Calculated properties

With hybrid DFT (HSE06), we obtain for a (001) slab of TaPt8 (I4/mmm) (5.9 Å thick layer) a computed band gap of 0.00 eV. Calculations on Y6AgAuZn4 (I4/mmm) with DFT (r2SCAN) yield a density of 6.666 g/cm³, a mean distance to the nearest neighbour of 3.084 Å, a lattice constant a of 5.059 Å, a lattice constant c of 21.41 Å, a mean distance from Ag to its 8 nearest neighbours of 3.110 Å and a mean distance from Au to its 8 nearest neighbours of 3.110 Å. Calculations on Mo_{Sn} in chalcopyrite CdSnP2 (on 1 of 8 sublattice sites) with HISS yield a computed widest gap near the Fermi level of 1.674 eV, a computed gap between filled and empty levels of 1.674 eV, a net spin moment of the cell of 2 μB and a largest spin moment on one atom of 1.452 μB. In the lab, undoped CdSnP2 (chalcopyrite, I-42d) shows a band gap of 1.17 eV (298 K, direct). Calculations on Ti2In3 (P4/m) with DFT-PBEsol (remark: without LO-TO splitting) yield a top optical phonon of 242 cm⁻¹. Calculations on a (001) slab of SrMg2Pt (Cmcm) (12.2 Å thick layer) with r2SCAN+SOC yield a work function of 3.33 eV. Calculations on AgHg2AlS4 (Ama2) with DFT-PBEsol (remark: doubtful: the gap is so narrow that the bands may be inverted) yield a mean electron mass of 0.09 electron masses. With DFT-PBEsol, we obtain for a neutral Rb interstitial in RbTe (Pbam) (32-atom cell) (remark: doubtful: the cell, or its vacuum, may be too small for this result) a largest shift of a host atom of 2.590 Å. Calculations on a (110) slab of Ca2Ru3O8 (C2/m) (5.0 Å thick layer) with HSE03 yield a largest spin moment on one atom of 1.321 μB. Calculations on V3S2 (I4/mmm) with rVV10 yield a lowest optical phonon at the zone centre (negative if imaginary) of 80.68 cm⁻¹. With DFT (r2SCAN), we obtain for neutral B_{i} in ordered Mg0.5Zn0.5Ni2 (F-43m) (24-atom supercell) a largest shift of a host atom of 1.429 Å. With LDA+SOC, we obtain for a two-dimensional crystal of RhTeBr (P3m1) (layer count 2) a computed band gap of 0.49 eV. Calculations on a (010) slab of Mn2Rh3Si (Cmmm) (18.9 Å thick layer) with DFT-PBEsol yield a work function of 4.79 eV. With hybrid DFT (HSE06), we obtain for a neutral Al-on-N antisite (site 1 of 3) in GaAlBN3 (Cc) (36-atom cell) a mean outward shift of the defect site's first shell of neighbours of 0.211 Å and a largest shift of a host atom of 0.446 Å. With r2SCAN+rVV10, we obtain for a (110) slab of WO2 (Fm-3m) (5.2 Å thick layer) a work function of 4.29 eV. In experiments on WO2 (P21/c), the work function is 4.95 eV. Calculations on a two-dimensional crystal of PtSe2Br2 (C2/m) (layer count 2) with optB88-vdW yield an electron affinity of 5.37 eV. Calculations on Au substituting for Ni in YRh2NiSi2 (Imma) (1 in 6) with DFT (r2SCAN) yield a density of states within about 0.4 eV of the Fermi level of 0.386 states/eV per atom. With hybrid DFT (HSE06), we obtain for MgHgZnTe3 (Cm) a computed band gap of 1.61 eV. With B3PW91, we obtain for a neutral Cl vacancy in Rb2ReCl6 (Fm-3m) (36-atom cell) (remark: not the ground state; doubtful) a computed widest gap near the Fermi level of 2.043 eV, a computed gap between filled and empty levels of 2.043 eV, a net spin moment of the cell of 5 μB and a largest spin moment on one atom of 3.259 μB. With LAK, we obtain for ordered BaSbAs1.5P0.5 (P1) (remark: doubtful: it includes the strain energy of another functional's geometry) an energy of formation of -0.67 eV per atom. With r2SCAN-L, we obtain for Ge_{Si} in MgRuRhSi (F-43m) (on 1 of 8 sublattice sites) (remark: doubtful: it includes the strain energy of another functional's geometry) a substitution energy of 0.61 eV. Calculations on LuCu6O8 (I4/mmm) with DFT-PBEsol yield a density of states within about 0.4 eV of the Fermi level of 0.453 states/eV per atom. With DFT (r2SCAN), we obtain for a (10-10) slab of NbCo2 (P6_3/mmc) (12.2 Å thick layer) (remark: doubtful) a surface energy of 2.60 J/m². Calculations on Ga_{V} in D022 VAl3 (on 1 of 9 sublattice sites) with DFT (LDA) yield a density of states within about 0.4 eV of the Fermi level of 0.440 states/eV per atom. With DFT (LDA), we obtain for LaRh6Sn4 (P-6m2) a density of states within about 0.4 eV of the Fermi level of 0.501 states/eV per atom.